formula & symmetry & method & result \\
\hline
MgP$_{2}$ & P2$_{1}$/c, monoclinic & DFT (r2SCAN) & ΔE$_{f}$ -0.48 eV per atom \\
LiVO$_{8}$I$_{2}$ & P2$_{1}$/c, monoclinic & DFT (r2SCAN) & ∂E$_{g}$/∂p -61.9 meV/GPa; calculated volume deformation potential of the band gap a$_{V}$ 2.57 eV; calculated direct band gap deformation potential ∂E$_{g}$,dir/∂ln V 2.50 eV; incompressibility K 41.5 GPa \\